Calculated properties

r²SCAN gives the (103) surface of HfVIr (Imma) a γ_surf of 2.82 J m⁻².
r²SCAN predicts that monoclinic wolframite-type copper tungstate has a compression modulus of 145 GPa. Measurements on CuWO4 (P-1) find a bulk modulus of 139 GPa.
r²SCAN+rVV10 gives the (10-10) surface of Cs6MgO4 (P63mc) a VBM depth below vacuum of 1.48 eV.
r²SCAN+rVV10 predicts that a Th₅Ge₄Se(010) slab (Immm) has a γ_surf of 1.08 J m⁻².